{"compound": "Mg4ScSe5", "space_group": "I4/mmm", "system": "(001) surface, 13.7 Å film", "method": "DFT-HSE06", "density of states within about 0.2 eV of the Fermi level [states/eV per atom]": 0.231}
{"compound": "AgMgP", "space_group": "No. 216", "method": "DFT-HSE06", "calculated smallest direct gap [eV]": 0.786}
{"compound": "L12 MnPt3", "space_group": "Pm-3m", "system": "Al substituting for Mn, 1 in 8", "method": "DFT-HSE06", "density of states within about 0.4 eV of the Fermi level [states/eV per atom]": 0.508, "spin polarisation near the Fermi level [%]": 8.25, "net spin moment of the cell [μB]": 35.6, "largest spin moment on one atom [μB]": 4.351}
{"compound": "Al2AsBi (110)", "space_group": "No. 122", "system": "4.3 Å thin film", "method": "DFT-HSE06", "calculated band gap [eV]": 2.12}
{"compound": "Pt2Si", "space_group": "I4/mmm", "system": "Cd substituting for Si, 1 in 8", "method": "DFT-HSE06", "remark": "doubtful: the cell's symmetry or starting geometry may have kept it from a lower structure", "density of states within about 0.4 eV of the Fermi level [states/eV per atom]": 0.274}
{"compound": "mitrofanovite Pt3Te4", "system": "Te-site B (site 2 of 2), substitution level 1/16", "method": "r²SCAN-L", "density of states within about 0.4 eV of the Fermi level [states/eV per atom]": 0.372}
{"compound": "uranium(VI) oxide (100)", "space_group": "No. 19", "system": "10.4 Å thin film", "method": "N12", "electron affinity [eV]": 5.19}
{"compound": "CsCl-type IrSc", "system": "neutral Ir vacancy defect, 32-atom simulation cell, Ir-rich chemical potentials", "method": "DFT (LDA)", "remark": "doubtful: it includes the strain energy of another functional's geometry", "defect formation energy [eV]": 2.13}
{"compound": "Ta8Ti (100)", "space_group": "No. 139", "system": "4.9 Å thin film", "method": "PET-MAD-S 1.6 (machine-learned potential)", "surface energy [J/m²]": 2.79}
{"compound": "MnCaOS", "space_group": "No. 36", "system": "neutral H interstitial, 32-atom cell, chemical potentials of the pure elements", "method": "DFT-HSE06", "remark": "not the ground state", "defect formation energy [eV]": 1.03}
{"compound": "InFe7N2", "space_group": "No. 225", "system": "In-site Si, substitution level 1/4", "method": "DFT-r2SCAN", "density of states within about 0.4 eV of the Fermi level [states/eV per atom]": 0.693, "spin polarisation near the Fermi level [%]": -71.78, "largest spin moment on one atom [μB]": 3.175}
{"compound": "AgTiF6", "space_group": "No. 2", "system": "neutral interstitial Ag, 32 atoms per supercell", "method": "DFT-r2SCAN", "net spin moment of the cell [μB]": 3, "largest spin moment on one atom [μB]": 0.585}
{"compound": "barium hafnium sulfide", "space_group": "No. 167", "method": "PET-MAD-S 1.6 (machine-learned potential)", "volume [Å³ per atom]": 24.6}
{"compound": "V2Ta2CN3 (11-20)", "space_group": "No. 156", "system": "7.8 Å thin film", "method": "DFT-HSE06", "calculated band gap [eV]": 0.00}
{"compound": "Ga4TeSeS2", "system": "sheet", "method": "DFT (LDA)", "remark": "doubtful: it includes the strain energy of another functional's geometry", "energy of mixing from Ga2SeS and Ga2TeS as such sheets [meV/atom]": 7.615}
{"compound": "NaAgF2", "space_group": "C2/m", "system": "(100) surface, 5.4 Å film", "method": "DFT-r2SCAN", "electron affinity [eV]": 3.40}